## LaPd<sub>2</sub>Si<sub>2</sub> (#139)
DFT-r2SCAN results
remark: without LO-TO splitting
top optical phonon: 357 cm-1

## AuSiF<sub>6</sub> (#2)
DFT-r2SCAN results
remark: without LO-TO splitting
top optical phonon: 854 cm-1

## Ag<sub>2</sub>BeSiSe<sub>4</sub> (#82)
DFT-r2SCAN results
remark: without LO-TO splitting
top optical phonon: 467 cm-1

## cesium cadmium nitrite (#146)
DFT-r2SCAN results
remark: without LO-TO splitting
top optical phonon: 1384 cm-1

## K<sub>2</sub>SrTa<sub>2</sub>O<sub>7</sub> (#139)
DFT-r2SCAN results
remark: without LO-TO splitting
top optical phonon: 810 cm-1

## Ca2AgO3 (C2/m)
DFT-r2SCAN results
remark: has imaginary modes; without LO-TO splitting
top optical phonon: 478 cm-1

## ZnNi<sub>2</sub>WO<sub>6</sub> (#146)
r2SCAN+U results
remark: without LO-TO splitting
top optical phonon: 811 cm-1

## ZnSnSbP (#9)
r2SCAN+rVV10 results
remark: without LO-TO splitting
top optical phonon: 331 cm-1

## normal spinel manganese gallate
PBEsol+U results
remark: without LO-TO splitting
top optical phonon: 682 cm-1

## K2AlF5·H2O (Cmcm)
DFT-r2SCAN results
remark: without LO-TO splitting
top optical phonon: 3621 cm-1

## CdGeAsP (#9)
DFT-r2SCAN results
remark: without LO-TO splitting
top optical phonon: 367 cm-1

## Cu<sub>2</sub>Ti<sub>3</sub>O<sub>8</sub> (#12)
DFT-r2SCAN results
remark: without LO-TO splitting
top optical phonon: 700 cm-1